Simulation summary

[r2SCAN] a-InGaZnO4, In atom (bonded to 5 O; 3.79 Å from the defect) at an O vacancy holding two H (charge +2; as one H on metal and a hydroxyl; the missing O was bonded to 2 In and 1 Zn; nearest metals In at 2.0 Å, In at 2.3 Å, Zn at 2.7 Å, Ga at 3.4 Å and Ga at 3.6 Å) (remark: not checked against measurements; a learned potential made the glass; the structure isn't a minimum in HSE06; without the cell's charged background, about 0.2 eV higher per unit of positive charge; with the core hole its sign may differ): initial-state In 1s core-level shift (CLS) from the mean In binding energy in the defect-free film = -0.06 eV, In 1s binding energy shift without final-state effects, relative to the same atom in the absence of the defect = -0.13 eV